According to CCSD(T)//ωB97X-D3(BJ), the gas-phase dissociation IrO2(OH)2 → IrO(OH)2 + O (remark: not checked against measurements; some of this molecule's thresholds have a large triples correction) has a bond dissociation energy at 0 K of 3.23 eV.
According to ωB97M-V//ωB97X-D3(BJ), the gas-phase dissociation W(CO)2(NH3) → W(CO)2 + NH3 (remark: not checked against measurements) has a bond dissociation energy at 0 K of 1.49 eV.
According to r2SCAN-D4//ωB97X-D3(BJ), the gas-phase dissociation NEtMe → NEt + CH3 (parent molecule: ethylmethylaminyl radical) (remark: not checked against measurements) has a bond dissociation energy at 0 K of 2.93 eV.
At the CCSD(T)//ωB97X-D3(BJ) level, the gas-phase dissociation SiF2Cl → SiFCl + F (remark: not checked against measurements) shows a bond dissociation energy at 0 K of 4.58 eV.
At the PBE0-D3(BJ)//ωB97X-D3(BJ) level, the gas-phase dissociation SiH3(hmds) → SiH3 + hmds (hmds: bis(trimethylsilyl)amido) (remark: not checked against measurements) shows a bond dissociation energy at 0 K of 4.39 eV.
At the ωB97M-V//ωB97X-D3(BJ) level, GaH(PH3) → GaH + PH3 (gas phase) (remark: not checked against measurements) shows a bond dissociation energy at 0 K of 0.18 eV.
According to CCSD(T)//ωB97X-D3(BJ), the gas-phase bond fission of RuCl(CO)3 yielding Ru(CO)3 + Cl (remark: not checked against measurements) has a bond dissociation energy at 0 K of 3.43 eV.
According to B2GP-PLYP-D3(BJ)//ωB97X-D3(BJ), the gas-phase dissociation Et2S2 → CH3CH2SSCH2 + CH3 (parent molecule: diethyl disulfide) (remark: not checked against measurements) has a bond dissociation energy at 0 K of 3.48 eV.